Calculated properties

SrZn2N2 (space group P-3m1, #164), (10-11)-oriented surface, Zn termination above N, from the bulk band edges / r2SCAN / ionization energy: 3.04 eV
Ca3Al2P4 (space group C2/c, #15), vacancy on the phosphorus sublattice (V_P), crystallographic site 8f, atomic coordinates (0.16, 0.09, 0.94) / r²SCAN with HSE06 band edges / zero phonon line (hole capture at charge 0): 1.40 eV / relaxation energy (hole capture at charge 0): 0.40 eV / mean phonon energy (hole capture at charge 0): 32 meV / lower bound on the Huang Rhys factor (hole capture at charge 0): 12.6 / classical barrier to nonradiative capture (hole capture at charge 0): 0.62 eV / emission peak if radiative (hole capture at charge 0): 1.00 eV